DFT results

According to r²SCAN+rVV10, orthorhombic WPt<sub>2</sub>Co [Cmcm] (at 6 GPa) has a net magnetic moment of 0.47 μB/atom.